Computed values

unsaturated bond on a Si atom bonded to three other Si atoms, close to the interface of SiO2 on Si(001), 0.7 Å into the Si from interface 2, total charge +1, reaction: Si-H → bare Si + H in a nearby bond by r2SCAN (remark: one path at one site in one model; the same calculation in HSE06 missed its lab check) => saddle-point energy vs. neutral passivated site plus a hole at EV of Si 2.29 eV